First-principles data

Within r²SCAN, Fe substituting for Be in BeO in P42/mnm (1 in 16) is found to have a reflectance at 589 nm of 6.937 %, a refractive index at 589 nm of 1.715, an extinction coefficient at 589 nm of 0.000, a refractive index at 193 nm of 1.897 and an extinction coefficient at 193 nm of 0.146. ZnPI in P2$_{1}$/m was studied in rev-vdW-DF2, where its reflectance at 589 nm equals 23.15 %, its refractive index at 589 nm equals 2.835, its extinction coefficient at 589 nm equals 0.219, its refractive index at 193 nm equals 1.796 and its extinction coefficient at 193 nm equals 1.725. Within rev-vdW-DF2, Ta4SeS11 in Pm is found to have a reflectance at 589 nm of 44.70 %, a refractive index at 589 nm of 4.442, an extinction coefficient at 589 nm of 1.585, a refractive index at 193 nm of 1.783 and an extinction coefficient at 193 nm of 2.293. Within r²SCAN, AgAu$_{4}$Sn in C2/m is found to have a reflectance at 589 nm of 73.92 %, a refractive index at 589 nm of 1.733, an extinction coefficient at 589 nm of 4.372, a refractive index at 193 nm of 1.379 and an extinction coefficient at 193 nm of 1.609.